## CaAg6O8 [Fm-3m, #225], (1 1 1) surface plane, slab: large
BEEF-vdW, on RPBE's structures results
ΔE_OH* (BEEF-vdW): 1.06 eV
ΔE_OOH* (BEEF-vdW): 4.01 eV
ΔE(*OH) − ΔE(*OOH) from DFT with BEEF-vdW: -2.94 eV

## Pt4Ag3Au5 [P-3m1, #164], (0001) surface plane
BEEF-vdW, on RPBE's structures results
ΔE_OH* (BEEF-vdW): 1.38 eV

## Pt4CuAg2Au5 [Amm2], (100) surface, slab: large
BEEF-vdW, on RPBE's structures results
ΔE_OH* (BEEF-vdW): 1.16 eV
ΔE_OOH* (BEEF-vdW): 4.05 eV
ΔE(*OH) − ΔE(*OOH) from DFT with BEEF-vdW: -2.89 eV